First-principles data

When V on Pt's site at the intrinsic stacking fault on (111) in platinum (Fm3̄m) is calculated with r²SCAN (remark: this method missed its lab check), the change in the fault energy per 1% of sites (estimated for a dilute random solution) is -3.9 mJ/m².
We ran r²SCAN on Mg on Cu's site at the extrinsic stacking fault on (111) in Cu (Fm-3m) (remark: this method missed its lab check) and found that its change in the fault energy per 1% of sites (estimated for a dilute random solution) is -3.0 mJ/m².
We ran r²SCAN on Te on Ru's site at the I1 stacking fault on (0001) in ruthenium (P6₃/mmc) (remark: this method missed its lab check; the reference site may not be converged) and found that its change in the fault energy per 1% of sites (estimated for a dilute random solution) is -27.5 mJ/m².
When Zr on Au's site at the intrinsic stacking fault on (111) in gold (Fm3̄m) is calculated with r²SCAN (VASP) (remark: this method missed its lab check), the change in the fault energy per 1% of sites (estimated for a dilute random solution) is 3.3 mJ/m².
We ran r²SCAN (VASP) on S on Al's site at the intrinsic stacking fault on (111) in aluminum (Fm3̄m) (remark: this method missed its lab check; a lower structure may be missing) and found that its change in the fault energy per 1% of sites (estimated for a dilute random solution) is -23.7 mJ/m².
When Sb on Rh's site at the intrinsic stacking fault on (111) in rhodium (Fm3̄m) is calculated with r²SCAN (remark: this method missed its lab check), the change in the fault energy per 1% of sites (estimated for a dilute random solution) is -7.6 mJ/m².
We ran r²SCAN (VASP) on Zn on Ag's site at the intrinsic stacking fault on (111) in silver (Fm3̄m) (remark: this method missed its lab check; no larger than its uncertainty) and found that its change in the fault energy per 1% of sites (estimated for a dilute random solution) is -0.2 mJ/m².
When Hf on Ir's site at the intrinsic stacking fault on (111) in iridium (Fm3̄m) is calculated with r²SCAN (remark: this method missed its lab check), the change in the fault energy per 1% of sites (estimated for a dilute random solution) is -29.0 mJ/m².
We ran r²SCAN on Te on Zr's site at the I2 stacking fault on (0001) in zirconium (P6₃/mmc) (remark: this method missed its lab check) and found that its change in the fault energy per 1% of sites (estimated for a dilute random solution) is -28.9 mJ/m².
We ran r²SCAN on Pd on Re's site at the I2 stacking fault on (0001) in rhenium (P6₃/mmc) (remark: this method missed its lab check) and found that its change in the fault energy per 1% of sites (estimated for a dilute random solution) is 14.0 mJ/m².